Simulation summary

Ga on In's site next to Mo on In's site in bixbyite In2O3 (Ia-3) (charge +1, spin 1, on the In site with 6 O at a mean 2.18 Å and the In site with 6 O at a mean 2.19 Å, about C1 symmetry, nucleus: In with 6 O at 2.12 to 2.25 Å, 3.32 Å from the atom with the most spin) was studied in PBEsol on HSE06 geometries (remark: not a gapped ground state in this method; the isotropic part lacks core polarization), where its Fermi contact hyperfine parameter a of ¹¹⁵In equals 196 MHz and its anisotropic ¹¹⁵In hyperfine interaction constant b (A∥ = a + 2b) equals 1.91 MHz.